Computed values

| crystal | space group | case | method | result | measured |
|---|---|---|---|---|---|
| Sn6Nb6Sr | P6/mmm | neutral point defect V_Sn (site 2 of 3), vs. pure elements, 26 atoms/cell | GGA-PBEsol | E_f 3.9 eV | - |
| Mo2V3Nb2 | R-3m | (10-11) surface plane, 11.2 Å thick | MVS | work function 3.7 eV | - |
| PuB2C | R-3m | - | HSE | electronic DOS in a window of about ±0.4 eV centered on the Fermi energy 0.282 states/eV per atom; spin polarization ratio near the Fermi energy 42.02 %; highest spin magnetic moment among all atomic sites 4.479 Bohr magnetons | - |
| GeSe (germanium monoselenide) | Imm2 | - | GGA-PBEsol | enthalpy of formation -0.2 eV per atom | GeSe (Pnma): formation enthalpy = -50.3 kJ/mol, or -0.261 eV/atom (298.15 K, fluorine combustion calorimetry) |